- Ni3Mg2P (R-3m, rhombohedral), neutral missing phosphorus atom, 24-atom cell: PBE average outward movement of the atoms coordinating the defect site 0.049 angstrom, maximum host-atom displacement 0.086 angstrom
- Th2AlH4 (I4/mcm): optB88-vdW DOS within ~0.4 eV of EF 0.294 states/eV per atom
- TiTa2 (P-3m1): SevenNet-0 (machine-learned potential) volume per atom 17.9 Å³/atom
- MoHfN2 (P-6m2, hexagonal), (11-20) surface plane, 5.4 Å film: AM05 calculated bandgap 0.00 eV
- L10 AgAu (P4/mmm, tetragonal), (110) surface plane, 10.3 Å film: PBE γ_surf 0.88 J m-2
- ZrHfO4 (Pc, monoclinic), (010) surface plane, 15.1 Å film: PBE+rVV10L (remark: doubtful: it includes the strain energy of another functional's geometry) γ_surf 2.01 J m-2
- Li3N-type Na3N: RPBE+D3 (remark: doubtful: it includes the strain energy of another functional's geometry) E_form 0.28 eV/atom
- ZrHf4N5 (Immm, orthorhombic), (010) surface plane, 6.8 Å film: optB88-vdW (remark: doubtful) DOS within ~0.2 eV of EF 0.384 states/eV per atom
- SnSiGe2 (Pm, monoclinic): r²SCAN volume per atom 24.8 Å³/atom
- CuAg3I4 (P-43m, cubic), neutral missing copper atom, 32-atom cell, from the pure elements: vdW-DF-C09 (remark: doubtful: it includes the strain energy of another functional's geometry) E_form -0.15 eV
- Al2GaYO6 (R32, rhombohedral): LDA (remark: doubtful: it includes the strain energy of another functional's geometry) E_form -3.06 eV/atom
- ZrCdAu6SeS5 (P1, triclinic): PBEsol density 8.285 g/cm^3, average distance from each atom to its closest neighbor 2.383 angstrom, lattice parameter along the a axis 7.677 angstrom, b lattice parameter 7.687 angstrom, lattice parameter c 7.718 angstrom, mean Se–neighbor distance (3 nearest neighbors) 2.546 angstrom
- SnSi3 (I-42d, tetragonal): PBEsol volume per atom 18.0 Å³/atom
- TiGe2, (010) slab, about 11 Å thick: PBE electron work function 4.54 eV
- AlBP2 (P-4m2, tetragonal): LDA (remark: doubtful) ε(0) 11.3
- HgZnSeTe (R3m), (11-20) surface, 4.3 Å film: LDA valence band maximum below the vacuum level 5.63 eV
- WTaS4 (Cm, monoclinic), two-dimensional crystal, 1 layer: MS2 (remark: doubtful: the gap is so narrow that the bands may be crossed or inverted) calculated minimum direct band gap 0.257 eV
- CdAg (Pm-3m, cubic): PET-OMAD-S (machine-learned potential) E_form -0.07 eV/atom [experiment: formation enthalpy = -10.9 kJ/mol (298 K)]
- α-La, (0001) surface plane, 6.1 Å film: revPBE (remark: doubtful: it includes the strain energy of another functional's geometry) γ_surf 0.61 J m-2
- InScNBi (P3m1, trigonal): CHGNet 0.3.0 (machine-learned potential) (remark: doubtful: it relaxed to a cell whose proportions differ from the given one's by over 8%) volume per atom 22.7 Å³/atom
- CeY2H9 (P-3m1, trigonal): PBEsol lattice parameter along the a axis 3.648 angstrom, lattice parameter c 9.055 angstrom
- alpha-quartz GeO2 (P3_221, trigonal), (0001) surface plane, 9.5 Å film: PBE+D3 valence band maximum below the vacuum level 8.09 eV
- BiSb3Se2Te4 (Cm, monoclinic), two-dimensional crystal, 1 layer: HSE06 valence band maximum below the vacuum level 5.26 eV
- GaAl3As3Sb (Pm, monoclinic): PBEsol (remark: doubtful) hole conductivity effective mass (directional harmonic mean) 0.337 m₀